DFT results

PBEsol gives Bi4O2S2TeSe (Cm) (remark: doubtful: it includes the strain energy of another functional's geometry) a formation energy from the elements of -0.60 eV/atom.
r2SCAN gives Hg<sub>5</sub>SeTe<sub>4</sub> (I-4m2) a formation energy from the elements of -0.20 eV/atom.
HSE06 gives SnIn<sub>2</sub>MgN<sub>4</sub> (I-42m) (remark: doubtful) a formation energy from the elements of -0.12 eV/atom.
PBEsol gives TiGe<sub>3</sub>C<sub>4</sub> (P3m1) a formation energy from the elements of 0.29 eV/atom.
PBEsol gives GaPtLi (P6<sub>3</sub>/mmc) a formation energy from the elements of -0.68 eV/atom.
RPA@r²SCAN gives LiAlSe2 (P-4m2) a formation energy from the elements of -1.14 eV/atom.
PBEsol predicts that AlIn<sub>3</sub>N<sub>2</sub>SbP (Cm) has a formation energy from the elements of 0.01 eV/atom.
MACE-MPA-0 (machine-learned potential) gives TiGeTe (P4/nmm) a formation energy from the elements of -0.58 eV/atom.
LDA predicts that RbAuS (Cmcm) has a formation energy from the elements of -0.79 eV/atom.
HSE06 predicts that AlCu<sub>2</sub>Ru (F-43m) has a formation energy from the elements of -0.20 eV/atom.
PBEsol gives PbZn3Te4 (P-43m) a formation energy from the elements of -0.24 eV/atom.
LDA gives ScCu2InO4 (P-3m1) a formation energy from the elements of -1.96 eV/atom.
optB88-vdW predicts that Zn<sub>2</sub>SrF<sub>6</sub> (P-31m) has a formation energy from the elements of -3.04 eV/atom.
r²SCAN+rVV10+SOC predicts that LaCu5F8 (I-4m2) (remark: doubtful: it includes the strain energy of another functional's geometry) has a formation energy from the elements of -2.00 eV/atom.
r2SCAN gives SnSrSeO<sub>6</sub> (P312) a formation energy from the elements of -1.69 eV/atom.
SevenNet-0 (machine-learned potential) predicts that copper(I) tetracyanoborate (CuBC<sub>4</sub>N<sub>4</sub>) (P-43m) has a formation energy from the elements of 0.13 eV/atom.
PBEsol predicts that LaAuPdGe2 (I-4m2) has a formation energy from the elements of -0.78 eV/atom.
PET-OMAD-S (machine-learned potential) predicts that Mg2AuIn (P4/mmm) has a formation energy from the elements of -0.33 eV/atom.
vdW-DF predicts that SnCdCu<sub>2</sub>SSe<sub>3</sub> (Cm) (remark: doubtful: it includes the strain energy of another functional's geometry) has a formation energy from the elements of -0.35 eV/atom.
MACE-MPA-0 (machine-learned potential) predicts that ZnCo<sub>3</sub> (P-6m2) has a formation energy from the elements of 0.01 eV/atom.
PET-OMat-S (machine-learned potential) gives La2Ta3NbRu6 (I4mm) a formation energy from the elements of -0.28 eV/atom.
HSE06 gives GaAg<sub>2</sub>Zr (I4/mmm) (remark: doubtful: it includes the strain energy of another functional's geometry) a formation energy from the elements of -0.11 eV/atom.
HSE06 gives AgCuZr (P4/nmm) a formation energy from the elements of -0.04 eV/atom.
rev-vdW-DF2 gives HfY<sub>2</sub>O<sub>3</sub> (I4/mmm) a formation energy from the elements of -2.77 eV/atom.
PBEsol predicts that Ca2AgCuP2 (P-6m2) has a formation energy from the elements of -0.81 eV/atom.
BEEF-vdW predicts that ZnLiPd<sub>6</sub>Pt<sub>4</sub> (I4/mmm) has a formation energy from the elements of -0.20 eV/atom.
HSE06 predicts that Zr<sub>2</sub>Si<sub>3</sub> (Fdd2) (remark: doubtful: it includes the strain energy of another functional's geometry) has a formation energy from the elements of -0.66 eV/atom.
BEEF-vdW predicts that MoSiB<sub>4</sub> (Immm) has a formation energy from the elements of 0.09 eV/atom.
LDA gives CdCuAgSiTe<sub>4</sub> (I-4) a formation energy from the elements of -0.11 eV/atom.
LAK predicts that WPt5Al4 (P4/mmm) (remark: doubtful: it includes the strain energy of another functional's geometry) has a formation energy from the elements of -0.75 eV/atom.
r2SCAN predicts that AuRhCuZn (F-43m) has a formation energy from the elements of -0.21 eV/atom.
PBEsol gives PtTiCa<sub>2</sub>O<sub>6</sub> (I4/m) a formation energy from the elements of -2.41 eV/atom.